First-principles data

Within harmonic transition-state theory on r²SCAN+rVV10//rev-vdW-DF2, the reaction CH₃CH₂I* → C₂H₅* + I* on Ru(0001) precovered with 1.3 DMPD per nm² (1.59 nm² cell, dmpd: 2,4-dimethylpentadienyl) (remark: the same calculation in rev-vdW-DF2 missed its lab check on clean surfaces' barriers; any barrier to entering the layer is left out; further bonds break past the saddle) is found to have a log10 of the reactive sticking probability at 300 °C, assuming no blocking by the layer of 0.0.